{"compound": "hexagonal Ta₅N₆", "space_group": "P6₃/mcm, hexagonal", "system": "point defect Gaᵢ", "method": "r2SCAN", "remark": "not checked against measurements; the ideal crystal is unstable in this method", "dissolution energy of Ga, referenced to bulk Ga [eV]": 3.22}
{"compound": "amorphous In-Ga-Zn oxide (In:Ga:Zn = 5:1:6)", "system": "In atom (bonded to 5 O at 2.06 to 2.38 Å), defect-free, quenched sample 7", "method": "r²SCAN with semicore states", "remark": "such values missed their lab check, which had only other elements; a learned potential made the glass; the sign means little, as η is near 1", "¹¹⁵In quadrupolar coupling constant C_Q [MHz]": 318}